{"formula": "TlSe-type InGaTe2", "sg": "I4/mcm", "case": "Ni substituting for Ga, 1 in 8", "xc": "DFT (r2SCAN)", "lattice constant a [Å]": 8.371, "lattice constant c [Å]": 6.869, "change in volume per atom [%]": -2.807}
{"formula": "VSi2O6", "sg": "C2/c", "xc": "DFT (r2SCAN)", "lattice constant a [Å]": 9.466, "lattice constant b [Å]": 8.678, "lattice constant c [Å]": 5.300, "density [g/cm³]": 3.298, "mean distance to the nearest neighbour [Å]": 1.641, "β of the conventional cell [°]": 110.0}
{"formula": "Sc2In3AlN6", "sg": "Pmm2", "case": "neutral Sc vacancy (site 2 of 2), 48-atom cell, from the pure elements", "xc": "DFT-PBEsol", "remark": "doubtful", "formation energy [eV]": 9.07}
{"formula": "ordered Hf0.5Zr0.5SSe", "sg": "C2/m", "case": "two-dimensional crystal, 1 ML", "xc": "optB88-vdW", "ionization potential [eV]": 6.20}
{"formula": "Pd2Ag7", "sg": "P-31m", "case": "(0001)-oriented surface, 6.9 Å thick film", "xc": "DFT (r2SCAN)", "mean distance to the nearest neighbour [Å]": 2.834, "distance between the film's outermost nuclei [Å]": 4.606, "shortest distance between two atoms [Å]": 2.833}
{"formula": "TaW3S7Te", "sg": "P1", "case": "iodine substitutional on sulfur (site 3 of 7), substitution level 1/14", "xc": "r2SCAN+rVV10", "density of states within about 0.4 eV of the Fermi level [states/eV per atom]": 0.175}
{"formula": "ordered Cd0.5Hg0.5S0.5Te0.5", "sg": "R3m", "case": "neutral antisite cadmium on the mercury sublattice (next to 3 S and 1 Te), supercell size: 32 atoms", "xc": "r2SCAN0", "theoretical widest gap near the Fermi level [eV]": 0.780, "theoretical gap between filled and empty levels [eV]": 0.780}
{"formula": "Hf2TiTe6", "sg": "C2/m", "case": "sheet, 1 layer", "xc": "DFT (LDA)", "density of states within about 0.2 eV of the Fermi level [states/eV per atom]": 0.358}
{"formula": "LaAgF4", "sg": "P4/mmm", "xc": "DFT-PBEsol", "elastic constant C33 [GPa]": 91.66, "elastic constant C44 [GPa]": 11.30, "Poisson's ratio (Hill average)": 0.368, "longitudinal speed of sound in a polycrystal [km/s]": 4.226, "transverse speed of sound in a polycrystal [km/s]": 1.931, "elastic Debye temperature [K]": 259.1}
{"formula": "Zr5Sn3C", "sg": "P63/mcm", "case": "antimony substitutional on tin, substitution level 1/12", "xc": "hybrid DFT (HSE06)", "substitution energy [eV]": -0.54}
{"formula": "MgPb4S5", "sg": "Immm", "case": "neutral Pb vacancy (site 2 of 2), 30-atom cell", "xc": "DFT (r2SCAN)", "mean outward shift of the defect site's first shell of neighbours [Å]": 0.114, "largest shift of a host atom [Å]": 0.354}
{"formula": "Sr2CaMg3", "case": "(110) slab, thickness t ≈ 9 Å (ordered-cell indices), Y substitution at the outermost Ca sites", "xc": "hybrid DFT (HSE06)", "work function [eV]": 3.11}
{"formula": "Ag2Cu5", "sg": "R-3m", "case": "(10-11)-oriented surface, 11.5 Å thick film", "xc": "DFT-PBEsol", "density of states within about 0.2 eV of the Fermi level [states/eV per atom]": 0.311}
{"formula": "Ca4Zn3Cu3Al2", "sg": "Pm", "xc": "OFR2", "remark": "doubtful: it includes the strain energy of another functional's geometry", "formation energy [eV per atom]": -0.25}
{"formula": "BaCoGa4", "sg": "Pmma", "case": "neutral Ga vacancy (7-fold site), 24-atom cell", "xc": "hybrid DFT (HSE06)", "density of states within about 0.4 eV of the Fermi level [states/eV per atom]": 0.399}
{"formula": "Ta2BP", "sg": "P63/mmc", "case": "(11-20) surface, 6.6 Å film", "xc": "DFT-PBEsol", "theoretical band gap [eV]": 0.00}
{"formula": "Sc6CN2", "sg": "C2/m", "xc": "DFT (r2SCAN)", "shortest distance between two atoms [Å]": 2.209}
{"formula": "Mn3Al8CdSi", "sg": "P1", "case": "close pair", "xc": "MACE-MPA-0 (machine-learned potential)", "interaction energy of the pair (negative for attraction) [eV]": 0.136}
{"formula": "HfZr12Zn3", "sg": "P4/mmm", "xc": "hybrid DFT (HSE06)", "density of states within about 0.4 eV of the Fermi level [states/eV per atom]": 0.792}
{"formula": "FeCoSn4", "sg": "I422", "case": "neutral vacancy on the tin sublattice, supercell size: 24 atoms", "xc": "DFT (r2SCAN)", "remark": "doubtful", "net spin moment of the cell [μB]": 14.03}
{"formula": "Rb2K2Mg4BiSb3", "sg": "I4mm", "xc": "DFT (r2SCAN)", "shear modulus (Hill average) [GPa]": 14.45, "Young's modulus (Hill average) [GPa]": 35.77, "energy of mixing from RbKMg2Bi2 and RbKMg2Sb2 in the P4mm structure [meV/atom]": 0.680, "Poisson's ratio (Hill average)": 0.238, "longitudinal speed of sound in a polycrystal [km/s]": 3.327, "transverse speed of sound in a polycrystal [km/s]": 1.952}
{"formula": "Rb2RhCo2S4", "sg": "Fmmm", "case": "(110)-oriented surface, 7.4 Å thick film", "xc": "DFT-PBEsol", "work function [eV]": 3.78}
{"formula": "VTaC2", "sg": "P4mm", "case": "neutral antisite vanadium on the tantalum sublattice (site 2 of 3), supercell size: 48 atoms", "xc": "hybrid DFT (HSE06)", "density of states within about 0.4 eV of the Fermi level [states/eV per atom]": 0.323}
{"formula": "CaCu2O3", "sg": "Pmmn", "case": "palladium substitutional on calcium, substitution level 1/8", "xc": "hybrid DFT (HSE06)", "remark": "doubtful: the cells may differ in a second way, such as a distortion that only some of them made, so their differences needn't come from the stated change", "density of states within about 0.4 eV of the Fermi level [states/eV per atom]": 0.143}
{"formula": "perovskite Ti3AlC", "case": "bismuth substitutional on aluminum, substitution level 1/8", "xc": "HISS", "density of states within about 0.4 eV of the Fermi level [states/eV per atom]": 0.485}
{"formula": "ilmenite-type MgGeO3", "sg": "R-3", "case": "Sn substituting for Mg, 1 in 8", "xc": "hybrid DFT (HSE06)", "substitution energy [eV]": 6.41}
{"formula": "ZnInGeN3", "sg": "P21", "case": "neutral antisite zinc on the germanium sublattice, supercell size: 36 atoms", "xc": "DFT-PBEsol", "remark": "doubtful: the moment doesn't fit the electron count, so bands are partly filled on this k-mesh", "net spin moment of the cell [μB]": 0.921, "largest spin moment on one atom [μB]": 0.185}
{"formula": "ordered ZrIBr0.75Cl0.25", "sg": "P1", "xc": "PET-OMat-S+D3(BJ) (machine-learned potential)", "shear modulus (Hill average) [GPa]": 16.40, "Young's modulus (Hill average) [GPa]": 41.26, "highest zone-centre vibration of the computed cell [cm⁻¹]": 282.5, "energy of mixing from ZrICl and ZrIBr in the Cm structure [meV/atom]": 1.055, "Poisson's ratio (Hill average)": 0.258}
{"formula": "Ta2NiPd3Au2", "sg": "C222", "xc": "EAM (force field)", "remark": "doubtful: it relaxed to a cell whose proportions differ from the given one's by over 8%", "shear modulus (Hill average) [GPa]": 17.83, "Young's modulus (Hill average) [GPa]": 51.46, "highest zone-centre vibration of the computed cell [cm⁻¹]": 192.8, "energy of mixing from TaPd2Au and TaNi2Au in the I4/mmm structure [meV/atom]": -7.815, "Poisson's ratio (Hill average)": 0.443, "longitudinal speed of sound in a polycrystal [km/s]": 3.452}
{"formula": "Ti4InC2P", "sg": "P-6m2", "case": "tantalum substitutional on titanium (site 2 of 2), substitution level 1/16", "xc": "HISS", "density of states within about 0.4 eV of the Fermi level [states/eV per atom]": 0.300}
{"formula": "Nb3Mo3CoAl", "sg": "R3", "case": "palladium substitutional on cobalt, substitution level 1/4", "xc": "DFT (r2SCAN)", "density of states within about 0.4 eV of the Fermi level [states/eV per atom]": 0.869, "spin polarisation near the Fermi level [%]": 5.33, "net spin moment of the cell [μB]": 8.034, "largest spin moment on one atom [μB]": 1.738}
{"formula": "PtNi2Cu3Al6", "sg": "I4mm", "xc": "rVV10", "density of states within about 0.4 eV of the Fermi level [states/eV per atom]": 0.271}